Computed values

Q: What does WC give for ZrTi2N (space group Cmmm)?
A: The density of states within about 0.2 eV of the Fermi level is 0.445 states/eV per atom and the mean Fermi velocity is 3.637 10⁵ m/s.

Q: What does LAK give for IrCo3Ag3Cu (space group P-4m2, No. 115)?
A: The density of states within about 0.2 eV of the Fermi level is 0.622 states/eV per atom, the spin polarisation near the Fermi level is -65.49 % and the largest spin moment on one atom is 2.132 μB.

Q: What does r2SCAN give for MgLa2FeO6 (space group C2/m, No. 12) (at p = 2 GPa) (remark: doubtful: the run may have ended in a false, metastable or unconverged electronic or spin state)?
A: The density of states within about 0.2 eV of the Fermi level is 0.414 states/eV per atom and the spin polarisation near the Fermi level is -100 %.

Q: What does HSE06 give for TaNi6As (space group P4/mmm, No. 123)?
A: The density of states within about 0.2 eV of the Fermi level is 0.460 states/eV per atom.

Q: What does r2SCAN give for Ca2Pt2Al (space group Immm, No. 71) (under uniaxial strain of +1.5% in the [001] direction)?
A: The density of states within about 0.2 eV of the Fermi level is 0.380 states/eV per atom, the energy relative to the unstrained cell is 1.338 meV/atom and the uniaxial stress, positive in tension is 1.316 GPa.

Q: What does vdW-DF-cx give for TaPt2S4Te2 (space group C2/m, No. 12)?
A: The density of states within about 0.2 eV of the Fermi level is 0.616 states/eV per atom.

Task: estimate the SCAN+rVV10 result for PdIn (space group P6/mmm, No. 191).
Answer: density of states within about 0.2 eV of the Fermi level 0.372 states/eV per atom and energy relative to the CsCl type structure 17.47 meV/atom

Q: What does r2SCAN give for Pt2In (space group P63/mmc, No. 194) (-1% isotropic strain within the (0001) plane)?
A: The density of states within about 0.2 eV of the Fermi level is 0.249 states/eV per atom, the energy relative to the unstrained cell is 4.491 meV/atom and the mean in-plane stress, positive in tension is -4.344 GPa.

Task: estimate the LDA (VWN) result for ScInTe2 (space group R-3m, No. 166).
Answer: density of states within about 0.2 eV of the Fermi level 0.239 states/eV per atom and mean Fermi velocity 2.585 10⁵ m/s

Task: estimate the r2SCAN+D3(BJ) result for CdPt5Pd2 (space group I4/mmm, No. 139) ([001]–[100] shear strain: +1.8%).
Answer: density of states within about 0.2 eV of the Fermi level 1.082 states/eV per atom and shear stress 1.507 GPa

Task: estimate the PBEsol result for CrCo7 (space group P-6m2, No. 187) (remark: doubtful).
Answer: density of states within about 0.2 eV of the Fermi level 0.902 states/eV per atom, spin polarisation near the Fermi level -43.81 %, largest spin moment on one atom 1.572 μB, magnetocrystalline anisotropy (positive for an easy axis) -0.009 meV/atom, magnetocrystalline anisotropy per volume (positive for an easy axis) -0.139 MJ/m³ and orbital moment of the most magnetic element -0.005 μB

Task: estimate the HSE06 result for Ir3AgCu4 (space group Cm, No. 8) (+1% (001) biaxial strain, out-of-plane dimension fixed).
Answer: density of states within about 0.2 eV of the Fermi level 0.749 states/eV per atom

Q: What does N12 give for BaZnIn (space group C2/m, No. 12)?
A: The density of states within about 0.2 eV of the Fermi level is 0.805 states/eV per atom.

Task: estimate the r2SCAN-L result for La2Pd4Pt2Al (space group C2/m, No. 12) (ε = +3.6% along [001], all other strain components zero).
Answer: density of states within about 0.2 eV of the Fermi level 0.398 states/eV per atom

Task: estimate the PBEsol result for MoP2 (space group Cmc21, No. 36).
Answer: density of states within about 0.2 eV of the Fermi level 0.166 states/eV per atom

Task: estimate the r2SCAN result for Ce2CuRuSi2 (space group P-4m2, No. 115) (remark: doubtful: the cell isn't fully relaxed).
Answer: density of states within about 0.2 eV of the Fermi level 1.443 states/eV per atom, spin polarisation near the Fermi level 66.84 % and largest spin moment on one atom 1.001 μB